intermetallic TaW<sub>2</sub> (space group Fmmm), biaxial ε<sub>∥</sub> = -0.75%, (001) plane; SevenNet-0 (machine-learned potential); strain-induced change in total energy 1.478 meV/atom; mean in-plane stress σ<sub>∥</sub> (positive = tensile) -1.908 GPa